1. a shorted capacitor of polar (Pca21) Hf0.5Zr0.5O2 (001) between Mo(110) electrodes, 8 cation planes thick, ordered alloy, bcc Mo strained to fit the film, abrupt single-domain model, polarization counted from cubic fluorite, with 1/6 O removed for each outermost cation at its top interface: LDA on r²SCAN+rVV10 geometries (remark: not checked against measurements; such voltages were far off in lab checks, mostly with the wrong sign) built-in voltage Vbi (top minus bottom electron barrier, D = 0) 0.08 V